Computed values

When a 2D slab of W3Mo2S6Se4 [Cm] (1-layer-thick film) is calculated with r2SCAN+D3(BJ), the electron affinity (EA) is 3.97 eV.
When a neutral antimony vacancy in Rb3K2AgSb2 [R-3m] (32 atoms/cell) is calculated with DFT-LDA (remark: doubtful), the total magnetic moment per cell is 0.138 μB and the largest local spin magnetic moment μ_spin is 0.035 μB.
We ran SevenNet-l3i5 (machine-learned potential) on cadmium substituting for cobalt in TiCoSi [P-62m] (substitution level 1/9) and found that its substitution energy E_sub is 2.01 eV.
We ran r2SCAN+rVV10 on MoOI4 [P1] and found that its average volume per atom is 30.6 Å³/atom.